MS1 run on Sc₃Pt₂In (P4/mmm) finished: calculated bandgap energy = 0.00 eV
WC run on Ca₂RhPt₃ (R3̄m), under +2.25% shear between [11̄00] and [0001] finished: density of states N(E) averaged over approximately EF ± 0.2 eV = 0.422 states/eV per atom
PET-OMat-S (machine-learned potential) run on Ta₃PtB₄ (Pmmm) finished: lowest zone-center optical phonon frequency (negative if imaginary) = 101.0 cm-1
HISS run on RbBrF2 (R-3m) finished: calculated bandgap energy = 5.52 eV
EAM (force field) run on Ti5MoCo4 (P4/mmm), +1.5% biaxial strain in the (110) plane, other dimensions held finished: lowest zone-center optical phonon frequency (negative if imaginary) = 69.90 cm-1
GGA-PBEsol run on CoAsS (Pmn2₁) finished: lowest zone-center optical phonon frequency (negative if imaginary) = 156.3 cm-1
GGA-PBEsol run on CrCu5 (P4/mmm), on the lattice of CrNi5 (remark: without LO-TO splitting) finished: ω_max(Γ) = 334 cm-1
r²SCAN run on MgBeGe₂As₄ (I4̄), fixed MgBeGe₂P₄ cell (remark: without LO-TO splitting) finished: ω_max(Γ) = 569 cm-1
PET-OMAD-S (machine-learned potential) run on Ga₃PAsN (Imm2) finished: lowest zone-center optical phonon frequency (negative if imaginary) = 75.89 cm-1, Tr(κL)/3 at 300 K = 17.17 W/(m K), average lattice thermal conductivity of the isotopically pure crystal at 300 K = 17.45 W/(m K)
rMS-RPBEl run on TaMoW₂ (Fm3̄m), fixed TaNbW₂ cell (remark: doubtful) finished: mean magnitude of the group velocity on the Fermi surface = 7.984 10⁵ m/s
PET-OMat-S (machine-learned potential) run on SrPbWO₆ (P312) finished: G_VRH = 31.04 GPa, E_VRH = 82.17 GPa, elastic constant C11 = 168.0 GPa, elastic constant C12 = 99.81 GPa, elastic constant C13 = 43.33 GPa, elastic constant C33 = 77.10 GPa
r2SCAN+SOC run on HfInSeS (R3m) finished: calculated bandgap energy = 0.00 eV